Calculated properties

- CsKMg(CO$_3$)$_2$ (#166): HSE06+D3 net magnetization 0.00 μ_B/atom
- GdPt$_7$Pb$_2$ (#139): DFT-r2SCAN (remark: the magnetic order is undecided) net magnetization 0.00 μ_B/atom
- KBF4 (F-43m): DFT-r2SCAN net magnetization 0.00 μ_B/atom
- YCCl (#12): r2SCAN+rVV10 net magnetization 0.00 μ_B/atom
- RhPb$_2$ (#140): r2SCAN+rVV10 net magnetization 0.00 μ_B/atom
- A15 Mo3Al (Pm-3n): DFT-r2SCAN net magnetization 0.00 μ_B/atom
- CsGaCl4 (Pnma): DFT-r2SCAN net magnetization 0.00 μ_B/atom
- Ni$_2$Cu$_3$Al$_6$ (#164): DFT-r2SCAN net magnetization 0.00 μ_B/atom
- gallium antimonate (#113): optB86b-vdW net magnetization 0.00 μ_B/atom
- tetragonal lanthanum oxychloride: DFT-r2SCAN net magnetization 0.00 μ_B/atom
- alpha-MgCl2 (R-3m): DFT-r2SCAN net magnetization 0.00 μ_B/atom
- UHf$_2$Hg$_2$ (#139): DFT-r2SCAN net magnetization 0.00 μ_B/atom
- AcPaO$_4$ (#36): r2SCAN+rVV10 net magnetization 0.00 μ_B/atom
- YOAt (#166): HSE06+D3 net magnetization 0.00 μ_B/atom
- MgHgP2O7 (C2): DFT-r2SCAN net magnetization 0.00 μ_B/atom
- BPSe$_4$ (#82): r2SCAN+rVV10 net magnetization 0.00 μ_B/atom